DFT results

Formula & Space group & Case & Method & Remark & Result \\
\hline
alpha-quartz SiO2 & P3221 & Pt on Si's site, charge 0, spin 1, about C2 symmetry, nucleus: O with 2 Si at 1.60 to 1.61 Å, 3.99 Å from the atom with the most spin, mean of 2 alike & DD-PBE0 on HSE06 geometries & - & ¹⁷O isotropic hyperfine coupling constant -1.23 MHz; oxygen-17 anisotropic hyperfine constant b, defined by A∥ = a + 2b -0.82 MHz; eQV_zz/h at the ¹⁷O nucleus -5.29 MHz; net spin within the atom's Voronoi cell 0.007 electrons \\
gas-phase dissociative electron attachment e⁻ + InMe(SH) → In(SH)⁻ + CH3 & - & - & B2GP-PLYP-D3(BJ)//ωB97X-D3(BJ) & not checked against measurements & thermochemical threshold E_th(0 K) 0.31 eV \\
CH2CCH/Mo(111) adsorption system & - & - & rev-vdW-DF2 & this method missed its lab check & reaction energy of formation from gaseous CH4 and gaseous H2 1.85 eV \\
O vacancy with added N near the amorphous Al2O3/amorphous InGaZnO4 interface & - & distance from interface 2 into the amorphous Al2O3: 2.0 Å & HSE06 & one site in one model; shallow levels aren't counted; its depth differs with its charge & stable charge state at the VBM of amorphous InGaZnO4 3 e; q at E_F = E_CBM of amorphous InGaZnO4 0.00 e \\
indium gallium zinc oxide & P2/m & O self-interstitial adjacent to an O self-interstitial, cation-ordered supercell, global-minimum configuration found per charge state & DD-r2SCAN & not checked against measurements & lowest principal value of the force dipole tensor at defect charge q = -2, Fermi level at the top of the valence band (positive when it dilates the crystal) 10.7 eV; intermediate principal component of the defect elastic dipole in charge state -2, Fermi energy at the valence-band maximum, positive for a defect that expands the host 23.1 eV; maximum eigenvalue of the elastic dipole tensor P_ij for q = -2 and E_F = E_VBM (positive = expansive) 24.3 eV \\
exchange reaction MoI4(g) + Si2H6(g) → MoHI3(g) + SiH3SiH2I(g) & - & - & CCSD(T)//ωB97X-D3(BJ) & not checked against measurements & Δ_rH(298 K) 54.0 kJ/mol \\
monolayer MoS2, with one top S in 16 missing & - & etch step CHF3(g) → CHF2 (on 1 S) + F (on 2 Mo) (CHF3 breaking its C-F bond), in-plane supercell area: 1.40 nm2 & HSE06-D3(BJ)//r2SCAN+rVV10 & not checked against measurements & forward activation barrier starting from the adsorbed reactant 1.89 eV; transition-state energy relative to the separated reactants 1.66 eV; barrier for the reverse step, starting from an intermediate 0.72 eV; overall barrier (largest rise from any state to a later one) 1.89 eV \\
OH-terminated amorphous HfO2 (6.7 OH nm⁻²) & - & tetrakis(ethylmethylamido)hafnium adsorbed on a full inhibitor layer of butanethiol (bound by BuSH + OH* → C4H9S* + H2O; 3.3 per nm²), supercell area 1.19 nm², p_gas = 10 Pa & transition-state theory on HSE06-D3(BJ)//r2SCAN+rVV10 & not checked against measurements; one patch of a glass that a learned potential made; with estimated vibrations & lg θ_eq for molecular adsorption at 250 °C, with no reactions considered -8.8 \\